Simulation summary

- isolated slab with 6 metal-atom layers built from bulk P42/nmc ZrO₂ in the (101) orientation, indexed to lattice parameters 3.6, 3.6 and 5.2 Å, clean slab, each 45 Å² surface cell containing 1 O vacancy and 1 Ba on outermost-layer Zr sites: r²SCAN+rVV10 (remark: not checked against measurements) average effective coordination number (ECN) of barium atoms 6.8, average bond length around barium 2.623 Å, ⟨q_Bader⟩ of Ba 1.59 e, shortest Ba–vacancy distance d(Ba–V_O) 4.13 Å, mean per-bond change in bond vector at large distances from the dopants 0.01 Å